Simulation summary

crystal  system  method  remark  result
aqueous conversion of H4P2O7 (singlet, closed by a hydrogen bond from an acidic OH to another of its oxygens, protonated at phosphoryl O ×4) to H4P2O7 (singlet, protonated at phosphoryl O ×4)  ligand, in any protonation state: pyrophosphate  PBE0-D3(BJ)/SMD//B3LYP-D4 with no outer waters  not checked against measurements  ΔG° at 25 °C 2.0 kJ mol⁻¹
polar Pca2₁ phase of Hf0.5Zr0.5O2 with 3.12 cat.% Be and compensating vacancies on 1.56% of O sites  (111) film, εxx = εyy = 0%, single SQS cell (Zr16Hf15BeO63)  DFT-PBEsol  not checked against measurements  unit-cell dimension a 5.238 Å; lattice constant b 5.040 Å; c-axis lattice constant 5.069 Å
clean Mo(110) surface  reaction [C4H7O]* + Ru(tmm)(CO)3 → [C4H7O]Ru(tmm)(CO)2* + CO (Ru(tmm)(CO)3 = tricarbonyl(trimethylenemethane)ruthenium) at a full inhibitor layer of butanal (bound by butanal → C4H7O* + ½ H2; 5.9 per nm²), less one molecule per cell,, 1.54 nm² of surface per supercell  r²SCAN+rVV10  not checked against measurements; from a constrained structure, not a true saddle  apparent activation energy relative to the separated reactants 2.72 eV; activation barrier from the adsorbed state 3.10 eV
amorphous InGaZnO4 of low density (4.75 g/cm³)  O atom (bonded to 1 In, 1 Ga and 1 Zn; 2.50 Å from the defect) at an O vacancy (charge 0; the missing O was bonded to 1 In and 2 Ga; nearest metals In at 1.6 Å, Ga at 1.6 Å, Ga at 2.5 Å, Ga at 3.3 Å and Ga at 3.6 Å)  DFT-r2SCAN  not checked against measurements; a learned potential made the glass; includes a lasting rearrangement of the glass; with the core hole its sign may differ  initial-state ΔBE(O 1s) vs. the O mean in the defect-free film -0.41 eV; initial-state oxygen 1s core-electron binding energy minus that of the same atom without the defect -0.17 eV
polar Pca2₁ phase of ZrO2 with 6.25 cat.% Ba and compensating vacancies on 3.12% of O sites  (111) film, εxx = εyy = 0%, single SQS cell (Zr30Ba2O62)  r²SCAN+rVV10  not checked against measurements  unit-cell dimension a 5.317 Å; lattice constant b 5.053 Å; c-axis lattice constant 5.141 Å
Si replacing Ti at the (131) twin boundary in C54-phase TiSi2  substituting for Ti 1.0 Å from the boundary plane, one antisite atom per 0.73 nm², with a the shortest axis and c the longest  DFT-r2SCAN  not checked against measurements  ΔE_seg from a substitutional site in bulk TiSi2 (negative = attractive) -1.22 eV
CH3CH(a) → CH3C(a) + H(a) on the Si-terminated (112) face of the tetragonal polymorph of MoSi2  -  rev-vdW-DF2  this method missed its lab check  barrier height from the adsorbed reactant to the transition state 0.74 eV
amorphous oxide with a metal composition of In:Ga:Zn = 3:1:2  In atom (with a share of the trapped electrons; neighbours O at 2.16, 2.20, 2.30 and 2.37 Å; nearest metal In at 2.81 Å; 4.07 Å from the defect) at interstitial H (charge -1; as a hydroxyl; nearest metals In at 2.6 Å, In at 2.7 Å, In at 3.0 Å, In at 3.0 Å and In at 3.1 Å)  DFT-r2SCAN  a learned potential made the glass; the structure isn't a minimum in HSE06; it may ionize in a larger cell; metals trap two of the electrons, and in HSE06 such forms are almost never as stable as charge +1; includes a lasting rearrangement of the glass  additional s electron count in the atom's sphere compared with its defect-free value 0.10